Calculated properties

r²SCAN predicts that the (011) surface of Pt5Ge (C2/m) has a work function of 5.29 eV.
r²SCAN+rVV10, harmonic gives half-Heusler PtSnTh (element: Pt) a softest optical mode frequency at the Γ point (r2SCAN, negative for an unstable mode) of 112 cm⁻¹, a frequency of the top phonon branch at Γ at the r2SCAN level, ignoring LO-TO splitting of 145 cm⁻¹, a r2SCAN frequency of the softest cell-doubling mode (imaginary shown as negative) of 61 cm⁻¹, a max. imag. phonon freq. (r2SCAN, listed as negative, 0 if none) of 0 cm⁻¹, a highest phonon frequency calculated with r2SCAN of 163 cm⁻¹ and a mean vibrational frequency from the r²SCAN functional of 107 cm⁻¹.
r²SCAN predicts that MoNb₃ (#221) has a heat of formation of 0.40 eV per atom.
phonons alone in r²SCAN, at 300 K predicts that GaN₂Zr₃ (#194) has a r2SCAN electron mean free path at room temperature, including any spin-orbit correction of 3.3 nm and an intrinsic (phonon-limited) resistivity ρ at room temperature of 67.67 μΩ·cm.
HSEsol predicts that Sr2CuO2Cl (R-3m) has a heat of formation of -2.30 eV per atom.
a thermal average over PBEsol's bands (fitted to HSE06's, with spin-orbit coupling) gives ZrCl2 (P63/mmc) a valence-band conductivity effective mass based on HSE06 bands of 0.643 m0.
PBEsol, with the gap widened to HSE06's predicts that tetragonal silver gallium sulfide has an optical dielectric constant ε∞ with the gap opened to match HSE06 of 6.0 and an ε_static (Eg widened to the HSE06 value) of 9.0.
evGW0 from r²SCAN gives MgP4 (P21/c) a smallest direct gap from eigenvalue self-consistent GW0 of 1.59 eV.